r2SCAN gives Zn on Si's site near the interface of amorphous SiO2 on amorphous InGaZnO4 (2.1 Å into the amorphous SiO2 from interface 2, at a site bonded to 4 O) (remark: one site in one model; one charge is only metastable; includes a wider rearrangement of the stack; involves a charge at which the stack's own anions bond to each other; not converged with the cell's size; the same calculation in HSE06 missed its lab check) a Fermi level above the amorphous InGaZnO₄ VBM at which charge states +1 and 0 have equal formation energy of -1.57 eV.